* β′-CuZn, r2SCAN structure: r2SCAN ρλ at constant λ 7.12 ×10⁻¹⁶ Ω m²
* Hf5NiSn3 in P63/mcm, hexagonal, r2SCAN structure: HSE06 resistivity–mean free path product for transport along a, constant-λ approximation 25.6 ×10⁻¹⁶ Ω m², c-axis ρ₀λ figure of merit in the constant-mean-free-path approximation 11.5 ×10⁻¹⁶ Ω m², ρλ (constant λ, from direction-averaged σ) 18.2 ×10⁻¹⁶ Ω m²
* LaCo2B2 in I4/mmm, r2SCAN structure: LAK resistivity–mean free path product for transport along a, constant-λ approximation 16.7 ×10⁻¹⁶ Ω m², c-axis ρ₀λ figure of merit in the constant-mean-free-path approximation 12.5 ×10⁻¹⁶ Ω m², ρλ (constant λ, from direction-averaged σ) 15.0 ×10⁻¹⁶ Ω m²
* shandite-type Rh3Pb2Se2, r2SCAN structure: LAK resistivity–mean free path product for transport along a, constant-λ approximation 26.2 ×10⁻¹⁶ Ω m², c-axis ρ₀λ figure of merit in the constant-mean-free-path approximation 34.0 ×10⁻¹⁶ Ω m², ρλ (constant λ, from direction-averaged σ) 28.3 ×10⁻¹⁶ Ω m²
* BaRu2Ge2 in Fddd, orthorhombic, r2SCAN structure, axes a < b < c: r²SCAN with spin–orbit coupling resistivity–mean free path product for transport along a, constant-λ approximation 55.1 ×10⁻¹⁶ Ω m², ρ₀λ product along b (constant mean free path approximation) 37.2 ×10⁻¹⁶ Ω m², c-axis ρ₀λ figure of merit in the constant-mean-free-path approximation 94.0 ×10⁻¹⁶ Ω m², ρλ (constant λ, from direction-averaged σ) 53.9 ×10⁻¹⁶ Ω m²
* Ti3AlN in Pm-3m, cubic, r2SCAN structure: LAK (remark: the lattice has imaginary phonons at 295 K in one or more functionals) ρλ at constant λ 20.0 ×10⁻¹⁶ Ω m²
* T2-V5SiB2, r2SCAN structure: LAK resistivity–mean free path product for transport along a, constant-λ approximation 17.9 ×10⁻¹⁶ Ω m², c-axis ρ₀λ figure of merit in the constant-mean-free-path approximation 14.9 ×10⁻¹⁶ Ω m², ρλ (constant λ, from direction-averaged σ) 16.8 ×10⁻¹⁶ Ω m²
* CaRhSn2 in Cmcm, orthorhombic, r2SCAN structure, axes a < c < b: PBEsol resistivity–mean free path product for transport along a, constant-λ approximation 14.7 ×10⁻¹⁶ Ω m², ρ₀λ product along b (constant mean free path approximation) 23.3 ×10⁻¹⁶ Ω m², c-axis ρ₀λ figure of merit in the constant-mean-free-path approximation 18.8 ×10⁻¹⁶ Ω m², ρλ (constant λ, from direction-averaged σ) 18.3 ×10⁻¹⁶ Ω m²
* CaPtGa in Pnma, orthorhombic, r2SCAN structure, axes b < a < c: PBEsol resistivity–mean free path product for transport along a, constant-λ approximation 14.3 ×10⁻¹⁶ Ω m², ρ₀λ product along b (constant mean free path approximation) 10.3 ×10⁻¹⁶ Ω m², c-axis ρ₀λ figure of merit in the constant-mean-free-path approximation 22.7 ×10⁻¹⁶ Ω m², ρλ (constant λ, from direction-averaged σ) 14.2 ×10⁻¹⁶ Ω m²
* YPtP in P-6m2, hexagonal, r2SCAN structure: PBEsol resistivity–mean free path product for transport along a, constant-λ approximation 18.2 ×10⁻¹⁶ Ω m², c-axis ρ₀λ figure of merit in the constant-mean-free-path approximation 15.2 ×10⁻¹⁶ Ω m², ρλ (constant λ, from direction-averaged σ) 17.0 ×10⁻¹⁶ Ω m²
* anti-ThCr2Si2-type La2BiO2, r2SCAN structure: HSE06 resistivity–mean free path product for transport along a, constant-λ approximation 19.3 ×10⁻¹⁶ Ω m², c-axis ρ₀λ figure of merit in the constant-mean-free-path approximation 21000 ×10⁻¹⁶ Ω m², ρλ (constant λ, from direction-averaged σ) 29.0 ×10⁻¹⁶ Ω m²
* alpha′-Ag3In: r²SCAN with spin–orbit coupling (remark: not checked against measurements) ρλ at constant λ 9.19 ×10⁻¹⁶ Ω m²
* Sc2Os5B4 in Pbam, orthorhombic, r2SCAN structure, axes c < a < b: r²SCAN with spin–orbit coupling resistivity–mean free path product for transport along a, constant-λ approximation 101 ×10⁻¹⁶ Ω m², ρ₀λ product along b (constant mean free path approximation) 40.4 ×10⁻¹⁶ Ω m², c-axis ρ₀λ figure of merit in the constant-mean-free-path approximation 48.7 ×10⁻¹⁶ Ω m², ρλ (constant λ, from direction-averaged σ) 54.4 ×10⁻¹⁶ Ω m²
* CaPdIn4 in Cmcm, orthorhombic, r2SCAN structure, axes a < c < b: r2SCAN resistivity–mean free path product for transport along a, constant-λ approximation 13.2 ×10⁻¹⁶ Ω m², ρ₀λ product along b (constant mean free path approximation) 20.6 ×10⁻¹⁶ Ω m², c-axis ρ₀λ figure of merit in the constant-mean-free-path approximation 17.0 ×10⁻¹⁶ Ω m², ρλ (constant λ, from direction-averaged σ) 16.4 ×10⁻¹⁶ Ω m²
* PdAl2 in Fm-3m, r2SCAN structure: r2SCAN ρλ at constant λ 7.87 ×10⁻¹⁶ Ω m²
* Pd3Be in Cmcm, orthorhombic, r2SCAN structure, axes a < c < b: r²SCAN with spin–orbit coupling resistivity–mean free path product for transport along a, constant-λ approximation 9.49 ×10⁻¹⁶ Ω m², ρ₀λ product along b (constant mean free path approximation) 12.9 ×10⁻¹⁶ Ω m², c-axis ρ₀λ figure of merit in the constant-mean-free-path approximation 15.2 ×10⁻¹⁶ Ω m², ρλ (constant λ, from direction-averaged σ) 12.1 ×10⁻¹⁶ Ω m²
* TlCu6S4 in I4/mmm, tetragonal, r2SCAN structure: HSE06 resistivity–mean free path product for transport along a, constant-λ approximation 27.7 ×10⁻¹⁶ Ω m², c-axis ρ₀λ figure of merit in the constant-mean-free-path approximation 155 ×10⁻¹⁶ Ω m², ρλ (constant λ, from direction-averaged σ) 38.2 ×10⁻¹⁶ Ω m²
* BaIrIn4 in Pmma, r2SCAN structure, axes b < c < a: HSE06 resistivity–mean free path product for transport along a, constant-λ approximation 30.0 ×10⁻¹⁶ Ω m², ρ₀λ product along b (constant mean free path approximation) 20.8 ×10⁻¹⁶ Ω m², c-axis ρ₀λ figure of merit in the constant-mean-free-path approximation 38.8 ×10⁻¹⁶ Ω m², ρλ (constant λ, from direction-averaged σ) 28.0 ×10⁻¹⁶ Ω m²
* B2 HfRh, r2SCAN structure: r²SCAN with spin–orbit coupling (remark: the lattice has imaginary phonons at 295 K in one or more functionals) ρλ at constant λ 6.34 ×10⁻¹⁶ Ω m²
* LaAuSb in P63/mmc, hexagonal, r2SCAN structure: HSE06 (remark: without dispersion, so weakly bound layers or chains may lie too far apart; its Fermi surface is small, so slight doping could change this greatly; this method found a gap on its coarse mesh, which may be false) resistivity–mean free path product for transport along a, constant-λ approximation 414 ×10⁻¹⁶ Ω m², c-axis ρ₀λ figure of merit in the constant-mean-free-path approximation 744 ×10⁻¹⁶ Ω m², ρλ (constant λ, from direction-averaged σ) 486 ×10⁻¹⁶ Ω m²
* B2 CaCd in Pm-3m, r2SCAN structure: r²SCAN with spin–orbit coupling ρλ at constant λ 10.8 ×10⁻¹⁶ Ω m²
* LaZn2 in Imma, orthorhombic, r2SCAN structure, axes a < c < b: r2SCAN resistivity–mean free path product for transport along a, constant-λ approximation 13.9 ×10⁻¹⁶ Ω m², ρ₀λ product along b (constant mean free path approximation) 12.9 ×10⁻¹⁶ Ω m², c-axis ρ₀λ figure of merit in the constant-mean-free-path approximation 15.3 ×10⁻¹⁶ Ω m², ρλ (constant λ, from direction-averaged σ) 14.0 ×10⁻¹⁶ Ω m²
* NiRhP in P-62m, hexagonal, r2SCAN structure: PBEsol resistivity–mean free path product for transport along a, constant-λ approximation 17.7 ×10⁻¹⁶ Ω m², c-axis ρ₀λ figure of merit in the constant-mean-free-path approximation 17.8 ×10⁻¹⁶ Ω m², ρλ (constant λ, from direction-averaged σ) 17.7 ×10⁻¹⁶ Ω m²
* Cs5Hg19 in I4/m, tetragonal, r2SCAN structure: LAK resistivity–mean free path product for transport along a, constant-λ approximation 37.3 ×10⁻¹⁶ Ω m², c-axis ρ₀λ figure of merit in the constant-mean-free-path approximation 66.0 ×10⁻¹⁶ Ω m², ρλ (constant λ, from direction-averaged σ) 43.6 ×10⁻¹⁶ Ω m²
* Cr3Si-type Nb3Sb, r2SCAN structure: PBEsol ρλ at constant λ 31.2 ×10⁻¹⁶ Ω m²
* TaPd2 in Immm, orthorhombic: LAK (remark: not checked against measurements) resistivity–mean free path product for transport along a, constant-λ approximation 7.30 ×10⁻¹⁶ Ω m², ρ₀λ product along b (constant mean free path approximation) 8.23 ×10⁻¹⁶ Ω m², c-axis ρ₀λ figure of merit in the constant-mean-free-path approximation 19.1 ×10⁻¹⁶ Ω m², product of bulk resistivity and electron mean free path, averaged over current directions, with constant mean free path 9.65 ×10⁻¹⁶ Ω m²
* beta-MoB in Cmcm, orthorhombic, r2SCAN structure, axes c < a < b: r²SCAN with spin–orbit coupling resistivity–mean free path product for transport along a, constant-λ approximation 9.24 ×10⁻¹⁶ Ω m², ρ₀λ product along b (constant mean free path approximation) 7.92 ×10⁻¹⁶ Ω m², c-axis ρ₀λ figure of merit in the constant-mean-free-path approximation 5.69 ×10⁻¹⁶ Ω m², ρλ (constant λ, from direction-averaged σ) 7.31 ×10⁻¹⁶ Ω m²
* LaIrSi in P213, cubic, r2SCAN structure: LAK ρλ at constant λ 34.0 ×10⁻¹⁶ Ω m²
* Hf9Ni11 in I4/m, tetragonal, r2SCAN structure: PBEsol resistivity–mean free path product for transport along a, constant-λ approximation 21.9 ×10⁻¹⁶ Ω m², c-axis ρ₀λ figure of merit in the constant-mean-free-path approximation 22.9 ×10⁻¹⁶ Ω m², ρλ (constant λ, from direction-averaged σ) 22.2 ×10⁻¹⁶ Ω m²
* Hf2Ga3 in Fdd2, orthorhombic, r2SCAN structure, axes c < a < b: PBEsol resistivity–mean free path product for transport along a, constant-λ approximation 22.4 ×10⁻¹⁶ Ω m², ρ₀λ product along b (constant mean free path approximation) 25.5 ×10⁻¹⁶ Ω m², c-axis ρ₀λ figure of merit in the constant-mean-free-path approximation 13.1 ×10⁻¹⁶ Ω m², ρλ (constant λ, from direction-averaged σ) 18.8 ×10⁻¹⁶ Ω m²
* LaPtGa in Pnma, r2SCAN structure, axes b < a < c: r²SCAN with spin–orbit coupling resistivity–mean free path product for transport along a, constant-λ approximation 24.6 ×10⁻¹⁶ Ω m², ρ₀λ product along b (constant mean free path approximation) 22.2 ×10⁻¹⁶ Ω m², c-axis ρ₀λ figure of merit in the constant-mean-free-path approximation 34.1 ×10⁻¹⁶ Ω m², ρλ (constant λ, from direction-averaged σ) 26.1 ×10⁻¹⁶ Ω m²
* LiIrGa2 in Fm-3m, r2SCAN structure: HSE06 ρλ at constant λ 8.41 ×10⁻¹⁶ Ω m²